Calculated properties

crystal & system & functional & remark & result \\
\hline
vacuum-separated ZrO$_2$ (011) slab containing 8 cation planes and constructed from the non-centrosymmetric orthorhombic structure (space group Pca2_1) & c as the polar axis, uptake of 3 HF per surface in a 38 Å² cell & r2SCAN+rVV10 & not checked against measurements & percentage change from bulk in the separation of cation layers 7 and 8 (labelled from the positively polarised face) -2.3 % \\
vacuum-separated Hf$_{0.5}$Zr$_{0.5}$O$_2$ (101) slab containing 8 cation planes and constructed from the non-centrosymmetric orthorhombic structure (space group Pca2_1) & polar axis c, Hf and Zr in alternate planes, at -3% biaxial strain, with 1 × (OH⁻ added on the positive face and H⁺ added on the negative face) per 35 Å² cell & r2SCAN+rVV10 & not checked against measurements & percentage change from bulk in the separation of cation layers 7 and 8 (labelled from the positively polarised face) -8.4 % \\
a free-standing (110) film of 8 cation layers cut from polar orthorhombic (Pca21) HfO2 & polar axis c, with 5 H2O taken up on each face per 36 Å² cell & r2SCAN+rVV10 & not checked against measurements; some molecules are loosely bound and turn easily; sensitive to the arrangement of H & expansion (+) or contraction (−) of the 7–8 cation layer spacing relative to bulk (numbering starts at the face with the higher vacuum level) 2.0 % \\